DFT-r2SCAN gives CaNi2Al2 in P4/nmm a plasma frequency of 4.91 eV, a rms Fermi velocity of 5.30 ×10⁵ m/s, a resistivity times mean free path of 11.4 ×10⁻¹⁶ Ω m², a lowest plasma frequency of 3.88 eV, a highest plasma frequency of 5.35 eV and a resistivity times mean free path along best axis of 9.32 ×10⁻¹⁶ Ω m².
DFT-r2SCAN predicts that CuMgSr in P-62m, hexagonal has a plasma frequency of 3.88 eV, a rms Fermi velocity of 4.64 ×10⁵ m/s, a resistivity times mean free path of 17.0 ×10⁻¹⁶ Ω m², a lowest plasma frequency of 3.54 eV, a highest plasma frequency of 4.47 eV and a resistivity times mean free path along best axis of 14.1 ×10⁻¹⁶ Ω m².
DFT-r2SCAN gives ZnCu<sub>2</sub>Ca<sub>3</sub> in P4/mmm, tetragonal a plasma frequency of 5.87 eV, a rms Fermi velocity of 6.16 ×10⁵ m/s, a resistivity times mean free path of 10.1 ×10⁻¹⁶ Ω m², a lowest plasma frequency of 5.85 eV, a highest plasma frequency of 5.93 eV and a resistivity times mean free path along best axis of 10.1 ×10⁻¹⁶ Ω m².
DFT-r2SCAN predicts that Mg2Rh in I4/mmm has a plasma frequency of 5.58 eV, a rms Fermi velocity of 8.19 ×10⁵ m/s, a resistivity times mean free path of 13.2 ×10⁻¹⁶ Ω m², a lowest plasma frequency of 5.09 eV, a highest plasma frequency of 6.44 eV and a resistivity times mean free path along best axis of 10.7 ×10⁻¹⁶ Ω m².
DFT-r2SCAN gives Ti<sub>4</sub>FeCoS<sub>8</sub> in P-1, triclinic a plasma frequency of 2.07 eV, a rms Fermi velocity of 2.66 ×10⁵ m/s, a resistivity times mean free path of 33.1 ×10⁻¹⁶ Ω m², a lowest plasma frequency of 1.59 eV, a highest plasma frequency of 2.37 eV and a resistivity times mean free path along best axis of 25.9 ×10⁻¹⁶ Ω m².
DFT-r2SCAN predicts that GaIr<sub>2</sub>LaGe in P4/nmm, tetragonal has a plasma frequency of 3.96 eV, a rms Fermi velocity of 4.36 ×10⁵ m/s, a resistivity times mean free path of 14.7 ×10⁻¹⁶ Ω m², a lowest plasma frequency of 3.15 eV, a highest plasma frequency of 4.31 eV and a resistivity times mean free path along best axis of 12.8 ×10⁻¹⁶ Ω m².
r2SCAN+rVV10 gives AgCuBa<sub>2</sub>P<sub>2</sub> in P-6m2, hexagonal a plasma frequency of 0.45 eV, a rms Fermi velocity of 2.52 ×10⁵ m/s, a resistivity times mean free path of 678 ×10⁻¹⁶ Ω m², a lowest plasma frequency of 0.28 eV, a highest plasma frequency of 0.51 eV and a resistivity times mean free path along best axis of 550 ×10⁻¹⁶ Ω m².
DFT-r2SCAN predicts that NbTi<sub>6</sub>Sb in Amm2, orthorhombic has a plasma frequency of 1.41 eV, a rms Fermi velocity of 1.27 ×10⁵ m/s, a resistivity times mean free path of 35.4 ×10⁻¹⁶ Ω m², a lowest plasma frequency of 1.28 eV, a highest plasma frequency of 1.52 eV and a resistivity times mean free path along best axis of 29.8 ×10⁻¹⁶ Ω m².
DFT-r2SCAN predicts that In<sub>3</sub>CuCa in Pnma, orthorhombic has a plasma frequency of 4.21 eV, a rms Fermi velocity of 7.14 ×10⁵ m/s, a resistivity times mean free path of 21.1 ×10⁻¹⁶ Ω m², a lowest plasma frequency of 2.23 eV, a highest plasma frequency of 5.48 eV and a resistivity times mean free path along best axis of 12.8 ×10⁻¹⁶ Ω m².
DFT-r2SCAN predicts that Ni2BeSi2 in P-3m1 has a plasma frequency of 5.27 eV, a rms Fermi velocity of 7.46 ×10⁵ m/s, a resistivity times mean free path of 13.5 ×10⁻¹⁶ Ω m², a lowest plasma frequency of 5.21 eV, a highest plasma frequency of 5.38 eV and a resistivity times mean free path along best axis of 12.6 ×10⁻¹⁶ Ω m².
DFT-r2SCAN gives Mg3Ta2Al18 in Fd-3m a plasma frequency of 2.38 eV, a rms Fermi velocity of 3.45 ×10⁵ m/s and a resistivity times mean free path of 33.1 ×10⁻¹⁶ Ω m².
DFT-r2SCAN gives Fe<sub>2</sub>YLaGe<sub>4</sub> in Pm, monoclinic a plasma frequency of 2.27 eV, a rms Fermi velocity of 3.15 ×10⁵ m/s, a resistivity times mean free path of 31.6 ×10⁻¹⁶ Ω m², a lowest plasma frequency of 1.97 eV, a highest plasma frequency of 2.69 eV and a resistivity times mean free path along best axis of 22.9 ×10⁻¹⁶ Ω m².